DFT results

r2SCAN run on Co diffusion along the Σ5 twist grain boundary on the (001) plane of fcc Cu (remark: this method missed its lab check) finished: energy change on segregation from the lowest-energy site in bulk Cu (negative if energetically favourable) = -0.06 eV